An O atom occupying a N lattice site (O(N)) (site 1 of 2) in β-Ge3N4 in P63/m (12.5% O doping) was studied in DFT-PBEsol, where its a equals 8.121 Å, its lattice parameter c equals 3.145 Å, its ⟨dNN⟩ (dopant site, 3-fold coordination) equals 1.906 Å and its change in average atomic volume equals 3.235 %.
A Cd atom occupying a Cu lattice site (Cd(Cu)) in Cu1 Ga1 S1 Se1 in Cc (12.5% Cd doping, +0.75% biaxial strain in the (001) plane ({001} in the parent tetragonal cell)) was studied in DFT-PBE, where its a equals 7.865 Å, its cell length b equals 7.868 Å, its lattice parameter c equals 6.795 Å, its ⟨dNN⟩ (dopant site, 4-fold coordination) equals 2.596 Å and its change in average atomic volume equals 2.737 %.
An Ir atom occupying a Pt lattice site (Ir(Pt)) in half-Heusler MnPtSn in F-43m (25% Ir doping) was studied in DFT-PBEsol, where its a equals 6.110 Å, its ⟨dNN⟩ (dopant site, 8-fold coordination) equals 2.621 Å and its change in average atomic volume equals -0.430 %.
A Zn atom occupying an In lattice site (Zn(In)) in Hg1 In1 in R-3m (25% Zn doping) was studied in DFT-PBE, where its a equals 3.692 Å, its lattice parameter c equals 13.25 Å, its ⟨dNN⟩ (dopant site, 6-fold coordination) equals 3.070 Å and its change in average atomic volume equals -4.625 %.
Ge substituting for Sb (5-fold site) in LaPd2Sb2 in P4/nmm (12.5% Ge) was studied in DFT-r2SCAN, where its a equals 4.659 Å, its lattice parameter c equals 10.41 Å, its ⟨dNN⟩ (dopant site, 5-fold coordination) equals 2.492 Å and its change in average atomic volume equals -1.673 %.
Within DFT-PBEsol, S3 Te1 Zn4 in P3m1 is found to have an a of 3.913 Å, a lattice parameter c of 12.84 Å, a mass density of 4.734 g/cm3, a ⟨dNN⟩ of 2.351 Å and a shortest interatomic contact of 2.297 Å.
A Sn atom occupying an Al lattice site (Sn(Al)) (site 1 of 2) in Al1 B2 In1 P4 in Amm2 (1 out of 4) was studied in DFT-r2SCAN, where its a equals 3.581 Å, its cell length b equals 7.147 Å, its lattice parameter c equals 21.39 Å, its ⟨dNN⟩ (dopant site, 4-fold coordination) equals 2.477 Å and its change in average atomic volume equals 1.491 %.
Co1 Ni2 Si6 in P-3m1 was studied in DFT-PBEsol, where its a equals 3.766 Å and its lattice parameter c equals 9.323 Å.
Within DFT-PBE, Ag1 Al2 Cu1 O4 in P-6m2 is found to have an a of 2.907 Å, a lattice parameter c of 11.91 Å, a mass density of 5.513 g/cm3, a ⟨dNN⟩ of 1.944 Å and a shortest interatomic contact of 1.892 Å.
Within DFT-r2SCAN, a B atom occupying a C lattice site (B(C)) (site 1 of 6) in C3 Ge1 Si3 Sn1 in Pm (8.33% B doping) is found to have an a of 5.985 Å, a cell length b of 3.331 Å, a lattice parameter c of 11.33 Å, a ⟨dNN⟩ (dopant site, 4-fold coordination) of 2.005 Å and a change in average atomic volume of 0.710 %.
Within DFT-PBE, Cd3 Hg2 Te5 in Cm is found to have an a of 8.128 Å, a cell length b of 4.694 Å and a lattice parameter c of 19.35 Å.
Within DFT-PBEsol, a Ti atom occupying an Al lattice site (Ti(Al)) in Al2 As6 Ga3 Sc1 in P31m (1 out of 6) is found to have an a of 7.084 Å, a lattice parameter c of 6.628 Å, a ⟨dNN⟩ (dopant site, 4-fold coordination) of 2.467 Å and a change in average atomic volume of 0.619 %.
α-GeTe in R3m was studied in DFT-PBE, where its a equals 4.226 Å, its lattice parameter c equals 10.93 Å, its mass density equals 5.903 g/cm3, its ⟨dNN⟩ equals 2.851 Å and its shortest interatomic contact equals 2.851 Å. When it is measured, a = 4.17, c = 10.71 Å (rhombohedral) and the density is 6.2 g/cm³ (rhombohedral, low-temperature, experimental density).
A Nb atom occupying a Ti lattice site (Nb(Ti)) (site 2 of 2) in C5 Ti4 W1 in R-3m (25% Nb doping) was studied in DFT-PBE, where its a equals 3.088 Å, its lattice parameter c equals 37.93 Å, its ⟨dNN⟩ (dopant site, 6-fold coordination) equals 2.216 Å and its change in average atomic volume equals 2.109 %.
A Ga atom occupying an Al lattice site (Ga(Al)) in Al1 C2 Sb1 Ti4 in P-6m2 (1 out of 4) was studied in DFT-PBEsol, where its a equals 3.117 Å, its lattice parameter c equals 13.38 Å, its ⟨dNN⟩ (dopant site, 12-fold coordination) equals 2.985 Å and its change in average atomic volume equals -0.259 %.
An As atom occupying a P lattice site (As(P)) (3-fold site) in Mo1 Ni1 P1 in P-62m (11.1% As doping) was studied in DFT-PBEsol, where its a equals 5.815 Å, its lattice parameter c equals 3.722 Å, its ⟨dNN⟩ (dopant site, 3-fold coordination) equals 2.281 Å and its change in average atomic volume equals 1.106 %.
ZrTiGe2Si2 in C2 was studied in DFT-PBEsol, where its a equals 5.019 Å, its cell length b equals 8.569 Å and its lattice parameter c equals 5.080 Å.
Within rVV10, Br3 Fe1 in R-3 (at a (0001) biaxial strain of -2.4%) is found to have an a of 6.324 Å and a lattice parameter c of 18.09 Å. When unstrained Br3 Fe1 (α-TiCl3 type, R-3) is measured, a = 6.42, c = 18.4 Å (X-ray diffraction).
Mo1 S2 Ta1 Te2 in P-6m2 was studied in rev-vdW-DF2, where its a equals 3.325 Å and its lattice parameter c equals 13.58 Å.
Within DFT-PBE, Ba1 O8 Pb1 S2 in Pmc21 is found to have an a of 5.564 Å, a cell length b of 7.203 Å, a lattice parameter c of 8.792 Å, a mass density of 5.057 g/cm3, a ⟨dNN⟩ of 1.685 Å and an average bond length from Ba to its 10 closest atoms of 2.887 Å.
Within DFT-PBE, F6 K2 Mg1 Mn1 in C2/m is found to have an a of 11.33 Å, a cell length b of 3.227 Å, a lattice parameter c of 7.893 Å, a mass density of 3.122 g/cm3, a ⟨dNN⟩ of 2.203 Å and a conventional unit cell angle β of 90.13 degrees.
S1 Se1 Zr1 in P1 was studied in rVV10, where its a equals 6.516 Å, its cell length b equals 7.110 Å and its lattice parameter c equals 7.111 Å.
A Pb atom occupying a Pt lattice site (Pb(Pt)) in Fe1 Mn1 Ni1 Pt1 in Pmm2 (1 out of 8) was studied in DFT-PBE, where its a equals 2.732 Å, its cell length b equals 3.628 Å, its lattice parameter c equals 5.422 Å, its ⟨dNN⟩ (dopant site, 12-fold coordination) equals 2.776 Å and its change in average atomic volume equals 1.833 %.
Within DFT-PBEsol, a Cd atom occupying an Al lattice site (Cd(Al)) (next to 12 Al) in Al2 Zn1 in P-3m1 (1 out of 16) is found to have an a of 2.847 Å, a lattice parameter c of 13.55 Å, a ⟨dNN⟩ (dopant site, 12-fold coordination) of 2.882 Å and a change in average atomic volume of 1.724 %.